DFT results

At the HSE06 level, neutral interstitial magnesium (Mg_i) in GaIn2Mg5 (C2/m) (32-atom cell, chemical potentials of the pure elements) (remark: doubtful: it includes the strain energy of another functional's geometry) shows a formation enthalpy of 1.07 eV. According to PBEsol, a neutral interstitial hydrogen atom (H_i) in Ge5Sn (P2_1) (24-atom host supercell, Sn-rich regime) has a formation enthalpy of 0.67 eV.